Computed values

Compound & Space group & Case & Theory & Near-Fermi-level density of states (DOS, window half-width ≈ 0.2 eV) [states/eV per atom] & Mean Fermi speed [10⁵ m/s] & Spin polarisation near the Fermi level [%] & Maximum local spin moment [μ_B] & E$_{strain}$ [meV atom⁻¹] & Mean in-plane normal stress in the tension-positive convention [GPa] \\
\hline
FeCoNi$_{2}$ & R$\bar{3}$m & ε$_{biax}$ = -1.5% in the (0001) plane & AM05 & 1.053 & 3.090 & -60.00 & 2.269 & 7.583 & -7.859 \\